{"formula": "La2YAu3", "sg": "Cmmm", "xc": "DFT-r2SCAN", "computed energy gap including spin-orbit interaction [eV]": 0.00}
{"formula": "MgPdPtSn", "sg": "F-43m", "xc": "DFT-r2SCAN", "computed energy gap including spin-orbit interaction [eV]": 0.00}
{"formula": "monoclinic URh2Na3Se6", "sg": "No. 12", "xc": "DFT-r2SCAN", "computed energy gap including spin-orbit interaction [eV]": 0.00}
{"formula": "orthorhombic SnGaBa2S5", "sg": "No. 36", "xc": "r2SCAN+rVV10", "computed energy gap including spin-orbit interaction [eV]": 0.00}
{"formula": "tetragonal Pt9Pd2Ni", "sg": "No. 123", "xc": "DFT-r2SCAN", "computed energy gap including spin-orbit interaction [eV]": 0.00}
{"formula": "tetragonal Bi2Pd9Ca", "sg": "No. 123", "xc": "DFT-r2SCAN", "computed energy gap including spin-orbit interaction [eV]": 0.00}
{"formula": "tetragonal Ru5MoHf2B2", "sg": "No. 127", "xc": "DFT-r2SCAN", "computed energy gap including spin-orbit interaction [eV]": 0.00}
{"formula": "Tl2Te2Se3", "sg": "C2/m", "xc": "DFT-HSE06", "computed energy gap including spin-orbit interaction [eV]": 0.00}
{"formula": "AuSn2As", "sg": "R-3m", "xc": "DFT-HSE06", "computed energy gap including spin-orbit interaction [eV]": 0.00}
{"formula": "orthorhombic PdGe3Te4", "sg": "No. 44", "xc": "DFT-HSE06", "computed energy gap including spin-orbit interaction [eV]": 0.00}
{"formula": "orthorhombic Co2CrScSb2", "sg": "No. 31", "xc": "DFT-r2SCAN", "computed energy gap including spin-orbit interaction [eV]": 0.00}
{"formula": "monoclinic PtO5P", "sg": "No. 15", "xc": "DFT-HSE06", "computed energy gap including spin-orbit interaction [eV]": 0.00}
{"formula": "tetragonal Pt14VMg", "sg": "No. 123", "xc": "DFT-r2SCAN", "computed energy gap including spin-orbit interaction [eV]": 0.00}
{"formula": "Y5SbTe4", "sg": "I4/mmm", "xc": "DFT-HSE06", "computed energy gap including spin-orbit interaction [eV]": 0.00}
{"formula": "tetragonal SnPdAu2", "sg": "No. 119", "xc": "DFT-r2SCAN", "computed energy gap including spin-orbit interaction [eV]": 0.00}
{"formula": "rhombohedral ScK2Te3O12", "sg": "No. 166", "xc": "DFT-r2SCAN", "computed energy gap including spin-orbit interaction [eV]": 0.00}
{"formula": "ZrNiPtAl", "sg": "F-43m", "xc": "DFT-r2SCAN", "computed energy gap including spin-orbit interaction [eV]": 0.00}
{"formula": "tetragonal Sn2Ni9Hf", "sg": "No. 123", "xc": "DFT-r2SCAN", "computed energy gap including spin-orbit interaction [eV]": 0.00}
{"formula": "C14 CeOs2", "sg": "P63/mmc", "expt.": "band gap 0 eV (C14 (MgZn2 type), a metal, no gap)", "xc": "DFT-r2SCAN", "computed energy gap including spin-orbit interaction [eV]": 0.00}
{"formula": "monoclinic Bi2AuPtSr", "sg": "No. 11", "xc": "r2SCAN+rVV10", "computed energy gap including spin-orbit interaction [eV]": 0.00}
{"formula": "monoclinic GaCa2SbP", "sg": "No. 11", "xc": "DFT-HSE06", "computed energy gap including spin-orbit interaction [eV]": 0.00}
{"formula": "Ti2Pt", "sg": "I4/mmm", "xc": "DFT-r2SCAN", "computed energy gap including spin-orbit interaction [eV]": 0.00}
{"formula": "tetragonal Pt3YAs", "sg": "No. 107", "xc": "DFT-HSE06", "computed energy gap including spin-orbit interaction [eV]": 0.00}
{"formula": "Ba3PAt2", "sg": "C2/m", "xc": "r2SCAN+rVV10", "computed energy gap including spin-orbit interaction [eV]": 0.00}
{"formula": "tetragonal Ir4MgGe6", "sg": "No. 121", "xc": "DFT-r2SCAN", "computed energy gap including spin-orbit interaction [eV]": 0.00}
{"formula": "trigonal InNi2Te3", "sg": "No. 164", "xc": "DFT-HSE06", "computed energy gap including spin-orbit interaction [eV]": 0.00}
{"formula": "trigonal Zr3Te2S4", "sg": "No. 156", "xc": "DFT-HSE06", "computed energy gap including spin-orbit interaction [eV]": 0.00}
{"formula": "La2Ni4SnSb3", "sg": "P-4m2", "xc": "DFT-r2SCAN", "computed energy gap including spin-orbit interaction [eV]": 0.00}
{"formula": "orthorhombic IrFeY2O7", "sg": "No. 74", "xc": "r2SCAN+U", "computed energy gap including spin-orbit interaction [eV]": 0.00}
{"formula": "orthorhombic Sn3Zn2La2", "sg": "No. 63", "xc": "DFT-r2SCAN", "computed energy gap including spin-orbit interaction [eV]": 0.00}
{"formula": "tetragonal InPt2Ti2", "sg": "No. 136", "xc": "DFT-r2SCAN", "computed energy gap including spin-orbit interaction [eV]": 0.00}
{"formula": "hexagonal FeTaB4", "sg": "No. 191", "xc": "DFT-r2SCAN", "computed energy gap including spin-orbit interaction [eV]": 0.00}